First-principles data

Formula, Symmetry, Method, Remark, Result
ScGa3O6, No. 146, PBE0, -, magnetization M 0.00 μ_B/atom
Tb2OSeF2, No. 176, HSE06, 4f levels left out, calculated E_g^dir 3.83 eV